DFT results

In4HfSn2O12 (indium hafnium tin oxide) (#1)
functional: HSE06
remark: doubtful: it includes the strain energy of another functional's geometry
energy of mixing from In4Sn3O12 and In4Hf3O12 in the P1 structure: -7.278 meV/atom